First-principles data

formula; space group; system; method; a-axis length [Å]; lattice constant b [Å]; unit-cell parameter c [Å]; theoretical density [g/cm3]; average nearest-neighbor distance ⟨dNN⟩ [Å]; shortest Hf nearest-neighbour distance [Å]; lab value
HfTiO4; Pmn21; +1.5% uniaxial strain along [010]; PBEsol; 3.888; 6.301; 9.091; 4.330; 1.885; 1.951; unstrained HfTiO4 (Pbcn): density = 7.21 g/cm³